Simulation summary

crystal  symmetry  case  theory  remark  result
TiNb4Pt3  Cmmm, No. 65  -  DFT (LDA)  -  density of states within about 0.2 eV of the Fermi level 0.874 states/eV per atom
TlRbLa2O4  P-6m2, No. 187  -  DFT-PBEsol  doubtful  hole mass (harmonic mean over directions) 1.788 m_e
NbMo2CrN2  P4mm  +2% biaxial strain in the (001) plane  DFT-HSE06  doubtful  largest spin moment on one atom 2.856 μB
Hf3ZrO8  Amm2, No. 38  +2% (001) biaxial strain  evGW0@r2SCAN  -  calculated smallest direct gap 6.034 eV